Computed values

With GGA-PBEsol, we obtain for the (101) surface of Fe2Pt3Ni (space group P4/mmm) (10.4 Å film) a surface energy of 2.41 J/m². Calculations on LaRuFeSi2 (space group I-4m2) with MACE-MPA-0 (machine-learned potential) yield a shear modulus (Hill average) of 69.63 GPa, a Young's modulus (Hill average) of 175.0 GPa, an elastic constant C11 of 208.7 GPa, an elastic constant C12 of 86.53 GPa, an elastic constant C13 of 82.28 GPa and an elastic constant C33 of 166.2 GPa.